First-principles data

SnInCuGeAs4 [I-4, tetragonal] was studied in r2SCAN, where its ΔE_f equals -0.14 eV per atom.
Sc2LaGe3 [Cm, monoclinic] was studied in r2SCAN, where its ΔE_f equals -0.83 eV per atom.
Within r2SCAN, Mo2TaC2 [P2_1/c, monoclinic] is found to have a ΔE_f of -0.33 eV per atom.
Within r2SCAN+U+rVV10, alpha-SnO [P4/nmm] is found to have a magnetic moment per atom of 0.00 μB/atom.
Within r2SCAN, a (1 0 0)-oriented Ti8Ni2CaNaN12 surface [Pmma, orthorhombic] is found to have a surface energy γ of 1.38 J m⁻².
Within r2SCAN, a (1 0 1)-oriented PtNi3Ta4B4 surface [Pm, monoclinic] (non-spin-polarized) is found to have a surface energy γ of 3.36 J m⁻².
a (1 0 0)-oriented BiPt2NaFr3Sb3 surface [Pm, monoclinic] was studied in r2SCAN+rVV10 (remark: may be polar), where its surface energy γ equals 0.28 J m⁻².
Within r2SCAN+rVV10, Be2(BO3)(OH) [C2] is found to have a ΔE_f of -2.53 eV per atom.
Zr4Sb2O13 [P1, triclinic] was studied in r2SCAN, where its ΔE_f equals -2.85 eV per atom.
Within HSE06, Tc3Pb2O8 [P2/m, monoclinic] is found to have a maximum on-site magnetic moment of 1.58 μB and a magnetic polarization J of 0.00 T.
Within r2SCAN, IrCoFe2ScY [Cm, monoclinic] is found to have a ΔE_f of -0.41 eV per atom.
Within r2SCAN, TaGaO3 [R3m, rhombohedral] is found to have a ΔE_f of -2.30 eV per atom.
Within r2SCAN, LiMnPd2 [P-6m2] is found to have a ΔE_f of -0.35 eV per atom.
Within PET-MAD, harmonic, on a structure that the potential relaxed and DFT didn't, WB6 [R-3c, rhombohedral] is found to have a lowest Γ-point optical phonon frequency from a machine-learned potential (negative if imaginary) of 33 cm^-1, a ML-potential frequency of the top Gamma-point phonon excluding the LO shift of 1004 cm^-1, a lowest phonon frequency at cell-doubling wavevectors from a machine-learning potential (negative if imaginary) of 56 cm^-1, an imaginary soft-mode frequency from an ML potential (most negative value, 0 if none) of 0 cm^-1, an upper limit of the phonon spectrum predicted by an ML potential of 1004 cm^-1 and a mean phonon frequency ⟨ω⟩ (MLIP) of 575 cm^-1.
Hf3Si5 [I41/amd] was studied in r2SCAN, where its ΔE_f equals -0.64 eV per atom.
Within PBEsol, a (0 1 0)-oriented HgAu3V10Nb2 surface [Pmmm, orthorhombic] is found to have a surface energy γ of 2.38 J m⁻².
YSbF8 [P2_1, monoclinic] (non-spin-polarized) was studied in r2SCAN+rVV10, where its density equals 3.68 g/cm³ and its cohesive energy of the solid equals 4.68 eV per atom.
Within r2SCAN, LaZrO2 [C2/m] is found to have a ΔE_f of -2.97 eV per atom.
MgZnO2 [P3m1] was studied in r2SCAN, where its density equals 4.28 g/cm³ and its cohesive energy of the solid equals 4.47 eV per atom.
a (10-10)-oriented InSe surface [R-3, rhombohedral] was studied in r2SCAN+rVV10, where its surface energy γ equals 0.40 J m⁻².
Within r2SCAN, Mo4B [Cmcm] is found to have a magnetic moment per atom of 0.00 μB/atom.
RuInO3 [P31c, trigonal] was studied in r2SCAN, where its volume per atom equals 11.7 Å³ per atom.
MnBeO2 [P4_12_12, tetragonal] was studied in r2SCAN+U, where its volume per atom equals 9.8 Å³ per atom.
Within r2SCAN, Fe2AgNaS4 [Pc, monoclinic] is found to have a density of 3.52 g/cm³, an energy relative to competing phases of 6 meV atom⁻¹ and a cohesive energy of the solid of 3.81 eV per atom.
Within HSE06, YPbF7 [P2_1, monoclinic] is found to have a computed band gap E_g of 5.16 eV.
Ca2SiO4 [Pbam, orthorhombic] was studied in r2SCAN, where its magnetic moment per atom equals 0.00 μB/atom.
Within r2SCAN, a (0 0 1)-oriented Cr22Cd7S40 surface [C2, monoclinic] is found to have a surface energy γ of 0.81 J m⁻².
Within r2SCAN, a (1 0 0)-oriented WBaRa2O6 surface [Fm-3m, cubic] (remark: perhaps lowered by a distortion) is found to have a surface energy γ of 0.68 J m⁻².
Within r2SCAN, Zn2Ga3Ge5 [P-42m] is found to have a density of 5.61 g/cm³, an energy relative to competing phases of 142 meV atom⁻¹, a cohesive energy of the solid of 2.94 eV per atom and a N(E_F) of 0.24 per eV per atom.
V7NbO8 [C2/m, monoclinic] was studied in r2SCAN+U, where its ΔE_f equals -2.00 eV per atom.
Within r2SCAN+rVV10, AuAl2TiS5 [C2/m] is found to have a ΔE_f of -0.96 eV per atom.
PdAg3YO4 [Pnma, orthorhombic] was studied in r2SCAN, where its volume per atom equals 14.9 Å³ per atom.